DFT results

| Crystal | Symmetry | Case | Method | Remark | Result | experimental value |
|---|---|---|---|---|---|---|
| PbAg₂Se₂ | P3̄m1, no. 164 | - | BLYP | - | calculated Eg^dir 0.529 eV | - |
| ordered Ge₀.₂Si₀.₈ | C2/m, no. 12 | - | SCAN | doubtful: it includes the strain energy of another functional's geometry | heat of formation 0.0 eV atom⁻¹ | - |
| MoRhP | P6̄2m, no. 189 | - | revTPSS | - | heat of formation -0.6 eV atom⁻¹ | - |
| Mg4LaCd | P4/mmm | - | r²SCAN | - | atomic volume 25 Å³/atom | - |
| Pd3Rh | Pm-3m | - | r²SCAN | doubtful | average electron speed at the Fermi level 2.687 10⁵ m/s | - |
| CaZrO₃ | R3̄, no. 148 | - | r²SCAN | - | εs 14 | CaZrO3 (perovskite, Pnma): static permittivity = 28 (ceramic, approximate) |
| Al₂RuCu | Fm3̄m, no. 225 | in the unit cell of Ti₂RuCu | LDA | - | calculated bandgap 0.0 eV | - |
| AlSiP | P3m1, no. 156 | (0001) plane strained biaxially by -1.5% | rSCAN | - | atomic volume 20 Å³/atom | - |
| TaPt₈ | I4/mmm, no. 139 | +1.6% uniaxial deformation along [100], cell otherwise fixed | GGA-PBEsol | - | near-Fermi-level density of states (DOS, window half-width ≈ 0.2 eV) 0.870 states/eV per atom; energy difference ΔE with respect to the unstrained lattice 4.765 meV atom⁻¹; uniaxial stress (+ tensile, − compressive) 6.074 GPa | - |
| Sr2CuInO3S | P4/nmm | +1.6% biaxial strain in the (001) plane, other dimensions held | r²SCAN | - | minimum optical phonon frequency ω_min at the Γ point (imaginary modes negative) -57.97 cm⁻¹ | - |
| Mn₂CoGe | F4̄3m, no. 216 | (001) plane strained biaxially by -2% | r²SCAN | doubtful: the run may have ended in a false, metastable or unconverged electronic or spin state; without LO-TO splitting | highest Γ-point phonon frequency 281 cm⁻¹ | - |
| In₆PSb₂As₃ | C2, no. 5 | - | GGA-PBEsol | - | bulk modulus K 52 GPa | - |
| ordered In₀.₇₅Ga₀.₂₅S | R3m, no. 160 | - | rVV10 | - | elastic tensor component C13 15.21 GPa; elastic tensor component C33 39.49 GPa; elastic tensor component C44 10.46 GPa; Poisson's ratio (Voigt–Reuss–Hill average) 0.276 | - |
| KNa₂Sc₃Se₆ | Cm, no. 8 | - | r²SCAN | - | mass per unit volume 3.923 g cm⁻³; avg. NN distance rNN 2.797 Å; a 6.816 Å; lattice constant b 11.80 Å; lattice parameter c 7.646 Å; conventional unit-cell parameter β 107.3 ° | - |
| Ti₄RuPd | P4/mmm, no. 123 | - | optPBE-vdW | - | heat of formation -0.5 eV atom⁻¹ | - |
| V₅Si | Cmmm, no. 65 | pressure: 1.5 GPa | r²SCAN | without LO-TO splitting | highest Γ-point phonon frequency 401 cm⁻¹ | - |
| HfN | P63/mmc | - | HSE | doubtful: it includes the strain energy of another functional's geometry | heat of formation -1.7 eV atom⁻¹ | HfN (NaCl type, Fm-3m): formation enthalpy = -369.4 kJ/mol |
| Ba₂AlIn₃O₈ | P3, no. 143 | - | GGA-PBEsol | doubtful: the cell and its end members may not have kept one structure | enthalpy of mixing ΔH_mix from the P6322 end members BaAl₂O₄ and BaIn₂O₄ 12.40 meV atom⁻¹ | - |
| MgMn3OTe3 | C2 | - | GGA-PBEsol | - | heat of formation -0.4 eV atom⁻¹ | - |
| HfNiCuIn | F4̄3m, no. 216 | - | mBEEF | - | near-Fermi-level density of states (DOS, window half-width ≈ 0.2 eV) 0.393 states/eV per atom; average electron speed at the Fermi level 4.697 10⁵ m/s | - |
| BeZn₂STe₂ | P6₃mc, no. 186 | - | HSE12s | - | calculated Eg^dir 1.540 eV | - |
| GaBN2 | P-4m2 | - | PBEsol+D4 | - | atomic volume 8 Å³/atom | - |
| Al5NP4 | R3m | - | GGA-PBEsol | - | conduction-band effective mass 0.21 m_0 | - |
| AuGaSe2 | I-42d | - | B1WC | - | atomic volume 24 Å³/atom | - |